HSE06 gives O-deficient site (V_O) with added N close to the a-HfO2/a-In2O3 interface (in the amorphous In2O3, 1.3 Å away from interface 1) (remark: one site in one model) a net spin moment (charge state +3) of 0.00 μB, a length of the N atom's shortest bond, to O (charge state +3) of 1.407 Å and an intrinsic atomic orbital (IAO) charge of the N atom (charge state +3) of -0.12 e.
r2SCAN predicts that an In atom (bonded to 5 O; to 6 O without the defect; 3.15 Å from the defect) at interstitial H (charge -1; as H on metal; nearest metals Zn at 1.7 Å, In at 1.8 Å, Zn at 2.9 Å, In at 3.2 Å and Ga at 3.3 Å) in low-density a-InGaZnO4 model with ρ = 4.75 g·cm⁻³ (remark: such values missed their lab check, which had only other elements; a learned potential made the glass; usually not the lowest form at this charge) has a quadrupole coupling C_Q of ¹¹⁵In of -263 MHz and a field-gradient asymmetry η of 0.56.